DFT results

a-Ga₂O₃, Ga atom (neighbours O at 1.81, 1.87 and 1.90 Å; H at 1.59 Å; nearest metal Ga at 3.12 Å; 1.59 Å from the defect) at an O vacancy holding one H (charge +1; as H on metal; the missing O was bonded to 3 Ga; nearest metals Ga at 2.0 Å, Ga at 2.0 Å, Ga at 2.2 Å, Ga at 3.1 Å and Ga at 3.3 Å) | LAK ΔSCF on r2SCAN geometries (remark: not checked against measurements; a learned potential made the glass; without the cell's charged background, about 0.2 eV higher per unit of positive charge) | core-electron binding energy shift ΔCEBE of Ga 2p from the Ga mean in the defect-free film 0.02 eV
N at the coincidence interface of Ir(111) with β-Si3N4(0001), one solute atom per 1.60 nm², matched at 25:3 surface cells, rotated by 30°, Si3N4 strained by 3.2% and 3.2% | RPBE (remark: not checked against measurements; an idealized interface, with no sites tried inside the Si3N4; may include a gain of the host's own) | min E_seg vs. interstitial solute in bulk Ir (E_seg < 0: segregation favored) -2.62 eV
O vacancy near the interface of HfO₂ on SiO₂ on Si(110), 1.2 Å into the amorphous SiO2 from interface 1, the upper (110) face of Si against SiO2, at a site bonded to 2 Si | HSE06 (remark: one site in one model; one charge is only metastable; the defect moves or rebonds away from this site; not converged with the cell's size; this method missed its lab check) | Fermi energy relative to the Si VBM at which charge states +1 and 0 are equally stable -1.06 eV | trap depth below the Si conduction band, +1/0 transition 2.18 eV | (+1/0) charge transition level above the VBM of amorphous SiO₂ 2.52 eV | thermodynamic transition level (+1/0), energy below the conduction band minimum of amorphous SiO₂ 4.95 eV | (+1/0) charge transition level above the VBM of amorphous HfO₂ 1.79 eV | thermodynamic transition level (+1/0), energy below the conduction band minimum of amorphous HfO₂ 3.76 eV
Ni(NO) on the Ni/Si-terminated NiSi(010) surface (b < a < c setting) | optB88-vdW//rev-vdW-DF2 (remark: the same calculation in rev-vdW-DF2 missed its lab check) | ΔE_form (ref. Ni(s), NH₃(g), H₂O(g), H₂(g)) 1.60 eV
sinoite (disilicon dinitride oxide), oxygen antisite on the nitrogen site next to boron replacing silicon, charge -1, spin 1/2, about C1 symmetry, nucleus: Si with 1 O at 1.64 Å, 3 N at 1.71 to 1.78 Å and 1 B at 2.27 Å, 2.27 Å from the atom with the most spin | DD-PBE0 on HSE06 geometries (remark: this charge is never the stable one; the isotropic part lacks core polarization) | isotropic part of the ²⁹Si hyperfine tensor -2.17 MHz | anisotropic part b of the silicon-29 hyperfine interaction (where A∥ = a + 2b) -11.7 MHz
ordered Hf₀.₅Zr₀.₅O₂ (Cmmm, #65), yttrium replacing hafnium | DD-RSH-CAM | magnitude of the Y displacement from its lattice site for defect charge +1 0.11 Å
silicon (Si), carbon in an interstitial position next to substitutional indium, net spin 1 μB at charge 0 and 0 μB at charge -1 | HISS (remark: such values missed their lab check) | reorganisation energy λ for q = 0, starting at the q = -1 equilibrium geometry 0.13 eV | electron–phonon coupling strength (Huang–Rhys factor) in charge state 0, from the geometry of charge state -1 4.1 | effective vibrational quantum ħΩ at charge 0 along the generalized coordinate Q between charge states 0 and -1 31 meV | reorganisation energy λ for q = -1, starting at the q = 0 equilibrium geometry 0.13 eV | electron–phonon coupling strength (Huang–Rhys factor) in charge state -1, from the geometry of charge state 0 4.1 | effective vibrational quantum ħΩ at charge -1 along the generalized coordinate Q between charge states 0 and -1 32 meV
interstitial W in a-SiN:H with 20 at.% H, mean over cells' lowest sites | HSE06 on r2SCAN geometries (remark: not checked against measurements; the glass is a bond-switching model; the guest binds to a flaw of the glass in some cells) | charge-state transition level (4+/2+) referenced to the VBM 0.63 eV
GeS₂ (amorphous), reaction Ge-S + H2S → Ge-SH + H-S of one molecule with one Ge-S bond, at one 2.26 Å bond picked as typical, with the attacked Ge bonded to 4 S, and the leaving S to 2 Ge at an angle of 82° to the bond | rev-vdW-DF2 on r2SCAN+rVV10 geometries (remark: not checked against measurements; a learned potential made the glass) | energy of the molecular precursor state relative to the gas-phase molecule plus the empty glass 0.66 eV
Ga dangling bond with As_3 back-bonding and an added F, near the HfO₂-on-GaAs(110) interface, 0.9 Å into the GaAs from interface 1, the upper (110) face of GaAs against HfO2 | HSE06 (remark: one site in one model; the passivant also bonds to other atoms) | spin-only total magnetic moment of the supercell, charge state 0 0.00 μB | shortest interatomic distance from the F atom to a bonded neighbour, Ga, charge state 0 1.964 Å | IAO-based partial atomic charge on F at total charge 0 -0.48 e
isolated Ni adatom at a close-packed step edge of Ir(100) | PBEsol (remark: functionals disagree on its spin) | energy change on moving from the terrace to the foot of the step -0.366 eV
α-molybdenum ditelluride, titanium in an interstitial position | HSE06 | distance between Ti and its nearest neighbor Te in the +2 charge state 2.79 Å | distance between Ti and its nearest neighbor Mo in the 0 charge state 2.42 Å | distance between Ti and its nearest neighbor Mo in the -1 charge state 2.59 Å | distance between Ti and its nearest neighbor Mo in the -2 charge state 2.63 Å